monoclinic HfO₂ in No. 14, point defect Cu_Hf, net spin 2 μB at charge -1 and 1 μB at charge -2, in a metastable form at charge -2
functional: HISS
remark: the spin is unsure; the host also self-traps holes; such values missed their lab check
vertical photoluminescence energy for hole capture at charge -2: 0.92 eV
vertical optical ionization energy, hole to the valence band, initial charge state -1: 3.02 eV

bixbyite In₂O₃ in No. 206, Va_O–Va_O complex, net spin 1 μB at charge +3 and 0 μB at charge +2, in a metastable form at charge +3
functional: DD-r2SCAN
remark: one charge is never the lowest (negative U); the pair isn't bound at some charges; such values missed their lab check
vertical emission energy for radiative capture of an electron by the defect in charge state +3: 1.05 eV
optical ionization energy (vertical) for electron detrapping from charge +2: 2.48 eV

GaN, point defect Ge_N, net spin 0 μB at charge +5 and 1 μB at charge +4, in a metastable form at charge +4
functional: HISS
remark: it has rearranged away from the named sites; the same atoms are lower as another defect; one charge is never the lowest (negative U); an unsure charge correction; such values missed their lab check
vertical emission energy for radiative capture of an electron by the defect in charge state +5: 1.15 eV
vertical optical ionization energy, hole to the valence band, initial charge state +5: 2.90 eV

OZn, Va_O–Va_O complex, net spin 1 μB at charge +3 and 0 μB at charge +2
functional: HISS
remark: one charge is never the lowest (negative U); the pair isn't bound at some charges; such values missed their lab check
vertical emission energy for radiative capture of an electron by the defect in charge state +3: 1.22 eV
vertical optical ionization energy, hole to the valence band, initial charge state +3: 2.24 eV

α-Al₂O₃, point defect Auᵢ, net spin 1 μB at charge 0 and 0 μB at charge -1
functional: DD-r2SCAN
remark: one charge is never the lowest (negative U); such values missed their lab check
vertical emission energy for radiative capture of an electron by the defect in charge state 0: 1.98 eV
optical ionization energy (vertical) for electron detrapping from charge -1: 5.44 eV
vertical photoluminescence energy for hole capture at charge -1: 4.71 eV
vertical optical ionization energy, hole to the valence band, initial charge state 0: 8.17 eV

4H-CSi in No. 186, Va_C–As_Si complex, on the hexagonal site of Si and the quasi-cubic site of C, net spin 1 μB at charge 0 and 0 μB at charge -1
functional: HSE06
remark: such energies were too low in their lab check
vertical emission energy for radiative capture of an electron by the defect in charge state 0: 0.21 eV
optical ionization energy (vertical) for electron detrapping from charge -1: 1.27 eV
vertical photoluminescence energy for hole capture at charge -1: 1.87 eV
vertical optical ionization energy, hole to the valence band, initial charge state 0: 2.93 eV

β-N₄Si₃, substitutional vanadium on the Si site, net spin 0 μB at charge +1 and 1 μB at charge 0
functional: HISS
remark: such values missed their lab check
vertical emission energy for radiative capture of an electron by the defect in charge state +1: 4.67 eV
optical ionization energy (vertical) for electron detrapping from charge 0: 6.25 eV
vertical photoluminescence energy for hole capture at charge 0: 0.37 eV
vertical optical ionization energy, hole to the valence band, initial charge state +1: 1.95 eV

Si, Siᵢ–Sn_Si complex, net spin 1 μB at charge +1 and 0 μB at charge 0, in a metastable form at charge +1
functional: HSE06
remark: one charge is never the lowest (negative U); it has rearranged away from the named sites; the pair isn't bound at some charges; such energies were too low in their lab check
vertical emission energy for radiative capture of an electron by the defect in charge state +1: 0.22 eV
optical ionization energy (vertical) for electron detrapping from charge 0: 1.00 eV
vertical photoluminescence energy for hole capture at charge 0: 0.14 eV
vertical optical ionization energy, hole to the valence band, initial charge state +1: 0.92 eV

quartz (O₂Si) in No. 154, point defect Os_Si, net spin 3 μB at charge -1 and 2 μB at charge -2, in a metastable form at charge -2
functional: DD-r2SCAN
remark: such values missed their lab check
vertical emission energy for radiative capture of an electron by the defect in charge state -1: 0.26 eV
optical ionization energy (vertical) for electron detrapping from charge -2: 2.44 eV
vertical photoluminescence energy for hole capture at charge -2: 8.14 eV
vertical optical ionization energy, hole to the valence band, initial charge state -1: 10.32 eV

monoclinic Ga₂O₃, point defect Cu_Ga, on the Ga site with 6 O neighbours at a mean 2.00 Å, net spin 2 μB at charge 0 and 1 μB at charge -1
functional: r2SCAN
remark: such energies were too low in their lab check
vertical emission energy for radiative capture of an electron by the defect in charge state 0: 0.34 eV
optical ionization energy (vertical) for electron detrapping from charge -1: 2.05 eV

rutile TiO2 in P42/mnm, Ag on Ti's site, net spin 1 μB at charge 0 and 0 μB at charge -1, in a metastable form at charge 0
functional: DD-r2SCAN
remark: the spin is unsure; depends on the cell's size; the host also self-traps holes; such values missed their lab check
vertical photoluminescence energy for hole capture at charge -1: 0.09 eV
vertical optical ionization energy, hole to the valence band, initial charge state 0: 1.68 eV

sinoite (N₂OSi₂), point defect Al_Si, net spin 1 μB at charge 0 and 0 μB at charge -1
functional: DD-r2SCAN
remark: such values missed their lab check
vertical emission energy for radiative capture of an electron by the defect in charge state 0: 5.18 eV
optical ionization energy (vertical) for electron detrapping from charge -1: 7.41 eV
vertical photoluminescence energy for hole capture at charge -1: 0.64 eV
vertical optical ionization energy, hole to the valence band, initial charge state 0: 2.87 eV

AlN, point defect Ni_Al, net spin 2 μB at charge -1 and 1 μB at charge -2
functional: HISS
remark: such values missed their lab check
vertical emission energy for radiative capture of an electron by the defect in charge state -1: 0.69 eV
optical ionization energy (vertical) for electron detrapping from charge -2: 2.10 eV
vertical photoluminescence energy for hole capture at charge -2: 4.52 eV
vertical optical ionization energy, hole to the valence band, initial charge state -1: 5.93 eV

hexagonal La₂O₃, point defect Hᵢ, net spin 1 μB at charge 0 and 0 μB at charge -1, in a metastable form at charge 0
functional: HISS
remark: one charge is never the lowest (negative U); such values missed their lab check
vertical emission energy for radiative capture of an electron by the defect in charge state 0: 2.27 eV
optical ionization energy (vertical) for electron detrapping from charge -1: 4.97 eV

diamond-cubic Ge in Fd-3m, vacancy of Ge, net spin 1 μB at charge -1 and 2 μB at charge -2, in a metastable form at charge -1
functional: HISS
remark: the spin is unsure; such values missed their lab check
vertical emission energy for radiative capture of an electron by the defect in charge state -1: 0.35 eV
optical ionization energy (vertical) for electron detrapping from charge -2: 0.59 eV
vertical photoluminescence energy for hole capture at charge -2: 0.47 eV
vertical optical ionization energy, hole to the valence band, initial charge state -1: 0.71 eV